{"formula": "tetragonal Ba2RuRhGe2", "sg": "P-4m2", "xc": "PET-OMat-S (machine-learned potential)", "bulk modulus [GPa]": 41}
{"formula": "tetragonal BaSc2ZnSe5", "sg": "I4/mcm", "xc": "DFT (r2SCAN)", "volume [Å³ per atom]": 23}